DFT results

Calculations on monoclinic V2ZrO6 [Cm] (start: HSE06) with G₀W₀@HSE06 yield a QP energy gap Eg from HSE06-based G0W0 of 2.07 eV, a G0W0/HSE06 lowest spin-allowed direct bandgap of 2.15 eV, an exchange splitting of the conduction band minimum from G0W0 on top of HSE06 of 0.61 eV and an energy separation between spin-up and spin-down valence band maxima from one-shot GW on HSE06 of 2.55 eV. Calculations on rhombohedral Ni4SrO8 [R-3m] (start: HSE06) with G₀W₀@HSE06 yield a QP energy gap Eg from HSE06-based G0W0 of 2.17 eV, a G0W0/HSE06 lowest spin-allowed direct bandgap of 2.17 eV, an exchange splitting of the conduction band minimum from G0W0 on top of HSE06 of 0.00 eV and an energy separation between spin-up and spin-down valence band maxima from one-shot GW on HSE06 of 0.00 eV.